Q: What does rev-vdW-DF2 give for AlF₃* on Al₃Ta(110) (Al-terminated) with 8.6 C per nm² pre-adsorbed (1.4 nm² cell) (remark: the surface itself rearranges; the layer rearranges into a lower form than its reference; the layer has a lower arrangement that the search missed; may include a further rebuilding of the surface)?
A: The shortest bond from adsorbate Al to surface Al is 2.94 Å, the shortest bond from adsorbate F to surface Al is 1.84 Å and the longest Al-F bond length within the adsorbate is 1.80 Å.

Task: estimate the rev-vdW-DF2 result for Al(CH3)2 adsorbed on Al-terminated θ-CuAl2(001) precovered with 3.8 (Cp) per nm² (1.83 nm² cell) (remark: the surface itself rearranges; an adsorbed state may be short-lived; the search may have missed a lower arrangement of the layer).
Answer: shortest bond from adsorbate Al to surface Al 2.70 Å, Al-C bond length within the adsorbate 1.99 Å and longest C-H bond length within the adsorbate 1.11 Å